| crystal | system | theory | remark | log10 of an upper bound on the high-pressure-limit rate coefficient in cm³ molecule⁻¹ s⁻¹ at 100 °C | log10 of an upper bound on the high-pressure-limit rate coefficient in cm³ molecule⁻¹ s⁻¹ at 200 °C | log10 of an upper bound on the high-pressure-limit rate coefficient in cm³ molecule⁻¹ s⁻¹ at 300 °C | log10 of an upper bound on the high-pressure-limit rate coefficient in cm³ molecule⁻¹ s⁻¹ at 400 °C |
|---|---|---|---|---|---|---|---|
| the gas-phase ligand exchange Ga(CH3)2F + Al(CH3)3 → Ga(CH3)3 + Al(CH3)2F | - | collision theory for hard spheres 5 Å across | not checked against measurements; no saddle was found, and the real rate may be far lower | -9.5 | -9.4 | -9.4 | -9.4 |
| Ti(CH3)Cl3 + AlI3 → Ti(CH3)Cl2I + AlClI2 (gas-phase ligand exchange) | - | collision-limit rate theory on CCSD(T)//ωB97X-D3(BJ) | not checked against measurements; no saddle was found, and the real rate may be far lower | -9.7 | -9.7 | -9.6 | -9.6 |
| protonolysis reaction Hf(NH2)3Cl(g) + NH3(g) → Hf(NH2)4(g) + HCl(g) | - | collision-limit rate theory on PBE0-D3(BJ)//ωB97X-D3(BJ) | the same calculation in ωB97M-V missed its lab check on rates; no saddle was found, and the real rate may be far lower | -25.0 | -21.6 | -19.3 | -17.7 |
| protonolysis reaction ScCl3(g) + CH3CH2OH(g) → Sc(CH3CH2O)Cl2(g) + HCl(g) | - | collision-limit rate theory on CCSD(T)//ωB97X-D3(BJ) | the same calculation in ωB97M-V missed its lab check on rates; no saddle was found, and the real rate may be far lower; the pair may be trapped as a complex | -10.2 | -10.1 | -10.0 | -9.9 |
| Hf(CH3)F3 + Al(CH3)3 → Hf(CH3)2F2 + Al(CH3)2F (gas-phase ligand exchange) | - | collision-limit rate theory on ωB97M-V//ωB97X-D3(BJ) | not checked against measurements; no saddle was found, and the real rate may be far lower; the pair may be trapped as a complex | -11.9 | -11.2 | -10.7 | -10.4 |
| gas-phase protolysis Co(tmeda)Cl2 + (CH3)2NNH2 → Co(CH3N(CH3)NH)(tmeda)Cl + HCl | tmeda: tetramethylethylenediamine | collision-limit rate theory on PBE0-D3(BJ)//ωB97X-D3(BJ) | the same calculation in ωB97M-V missed its lab check on rates; no saddle was found, and the real rate may be far lower | -27.4 | -24.0 | -21.8 | -20.2 |
| protonolysis reaction Nb(NH2)3Cl2(g) + NH3(g) → Nb(NH2)4Cl(g) + HCl(g) | - | collision-limit rate theory on r2SCAN-D4//ωB97X-D3(BJ) | the same calculation in ωB97M-V missed its lab check on rates; no saddle was found, and the real rate may be far lower; a second search found a slower path, over a saddle | -19.8 | -17.6 | -16.2 | -15.2 |
| bimolecular gas-phase insertion step SiH2 + ReCl5 → Re(SiH2Cl)Cl4 | - | collision theory for hard spheres 5 Å across | not checked against measurements; no saddle was found, and the real rate may be far lower; may be far slower at low pressure | -9.4 | -9.3 | -9.3 | -9.2 |
| WBr5 + AlCl3 → WBr4Cl + AlBrCl2 (gas-phase ligand exchange) | - | collision-limit rate theory on PW6B95-D3(BJ)//ωB97X-D3(BJ) | not checked against measurements; no saddle was found, and the real rate may be far lower; strong spin-orbit coupling is left out | -9.9 | -9.8 | -9.8 | -9.7 |
| gas-phase protolytic ligand exchange between MoCl5 and CH3C(O)OH forming Mo(CH3C(O)O)Cl4 and HCl | - | collision-limit rate theory on r2SCAN-D4//ωB97X-D3(BJ) (ωB97X-V for some structures) | the same calculation in ωB97M-V missed its lab check on rates; no saddle was found, and the real rate may be far lower | -9.5 | -9.5 | -9.4 | -9.4 |
| the gas-phase protolysis TiHBr3 + H2 → TiH2Br2 + HBr | - | collision-limit rate theory on CCSD(T)//ωB97X-D3(BJ) | the same calculation in ωB97M-V missed its lab check on rates; no saddle was found, and the real rate may be far lower | -35.0 | -29.2 | -25.4 | -22.7 |
| the gas-phase protolysis Rh(acac)(cod) + HN(CH3)2 → Rh(N(CH3)2)(cod) + Hacac | Hacac: acetylacetone (enol), acac: acetylacetonate, cod: 1,5-cyclooctadiene | collision-limit rate theory on PW6B95-D3(BJ)//ωB97X-D3(BJ) | the same calculation in ωB97M-V missed its lab check on rates; no saddle was found, and the real rate may be far lower | -29.8 | -25.1 | -22.1 | -20.0 |
| WH3Br2 + AlH3 → WH4Br + AlH2Br (gas-phase ligand exchange) | - | collision-limit rate theory on PBE0-D3(BJ)//ωB97X-D3(BJ) | not checked against measurements; no saddle was found, and the real rate may be far lower; the pair may be trapped as a complex; strong spin-orbit coupling is left out | -9.4 | -9.4 | -9.3 | -9.3 |
| TaH2(CH3O)3 + BH3 → TaH3(CH3O)2 + BH2OCH3 (gas-phase ligand exchange) | - | collision-limit rate theory on r2SCAN-D4//ωB97X-D3(BJ) | not checked against measurements; no saddle was found, and the real rate may be far lower; the pair may be trapped as a complex | -9.3 | -9.2 | -9.2 | -9.1 |
| the gas-phase ligand exchange Hf(CH3)I3 + Al(CH3)3 → Hf(CH3)2I2 + Al(CH3)2I | - | collision-limit rate theory on PW6B95-D3(BJ)//ωB97X-D3(BJ) | not checked against measurements; no saddle was found, and the real rate may be far lower | -12.0 | -11.2 | -10.6 | -10.3 |
| the gas-phase protolysis Ru(NH2)2Cl2 + NH3 → Ru(NH2)3Cl + HCl | - | collision-limit rate theory on PBE0-D3(BJ)//ωB97X-D3(BJ) | the same calculation in ωB97M-V missed its lab check on rates; no saddle was found, and the real rate may be far lower; the pair may be trapped as a complex | -16.6 | -15.1 | -14.1 | -13.4 |
| gas-phase OA reaction Rh(hfac)(CO) + SiH2Cl2 ⟶ Rh(SiH2Cl)(hfac)Cl(CO) | hfac: hexafluoroacetylacetonate | collision theory for hard spheres 5 Å across | not checked against measurements; no saddle was found, and the real rate may be far lower; may be far slower at low pressure | -9.6 | -9.5 | -9.5 | -9.5 |
| the gas-phase oxidative addition RhH(CO)3 + GeH4 → RhH2(GeH3)(CO)3 | - | collision-limit rate theory on PW6B95-D3(BJ)//ωB97X-D3(BJ) | the same calculation in ωB97M-V missed its lab check on rates; no saddle was found, and the real rate may be far lower; may be far slower at low pressure | -9.5 | -9.6 | -9.8 | -10.2 |
| gas-phase abstraction Sc(Me-amd)Cp2 + OH → Sc(CH3NC(CH3)NCH2)Cp2 + H2O | Me-amd: N,N'-dimethylacetamidinate | collision theory for hard spheres 5 Å across | not checked against measurements; no saddle was found, and the real rate may be far lower | -9.3 | -9.2 | -9.2 | -9.1 |
| gas-phase abstraction Si(CH3)3(N(CH3)2) + Br → Si(CH2)(CH3)2(N(CH3)2) + HBr | - | collision-limit rate theory on r2SCAN-D4//ωB97X-D3(BJ) | no saddle was found, and the real rate may be far lower | -13.2 | -12.0 | -11.3 | -10.7 |
| Ti(CH3)F3 + Al(CH3)3 → Ti(CH3)2F2 + Al(CH3)2F (gas-phase ligand exchange) | - | collision-limit rate theory on r2SCAN-D4//ωB97X-D3(BJ) | not checked against measurements; no saddle was found, and the real rate may be far lower | -10.3 | -10.0 | -9.8 | -9.7 |
| the gas-phase ligand exchange Sc(CH3)Br2 + Al(CH3)3 → Sc(CH3)2Br + Al(CH3)2Br | - | collision-limit rate theory on PW6B95-D3(BJ)//ωB97X-D3(BJ) | not checked against measurements; no saddle was found, and the real rate may be far lower; the pair may be trapped as a complex | -16.9 | -15.0 | -13.8 | -13.0 |
| protonolysis reaction WH3(O)Cl(g) + H2(g) → WH4(O)(g) + HCl(g) | - | collision-limit rate theory on CCSD(T)//ωB97X-D3(BJ) | the same calculation in ωB97M-V missed its lab check on rates; no saddle was found, and the real rate may be far lower | -34.0 | -28.5 | -24.9 | -22.4 |
| gas-phase reaction of the N,N'-dimethylacetamidinate complex Rh(Me-amd)(CO)2 with HBr to form RhBr(CO)2 and N,N'-dimethylacetamidine | HMe-amd: N,N'-dimethylacetamidine, Me-amd: N,N'-dimethylacetamidinate | collision-limit rate theory on r2SCAN-D4//ωB97X-D3(BJ) | the same calculation in ωB97M-V missed its lab check on rates; no saddle was found, and the real rate may be far lower; the pair may be trapped as a complex | -11.9 | -10.7 | -10.0 | -9.7 |